formula & space group & functional & remark & energy relative to the diamond structure [meV/atom] \\
\hline
β-tin Si & I41/amd & WC & doubtful: it includes the strain energy of another functional's geometry & 215.2 \\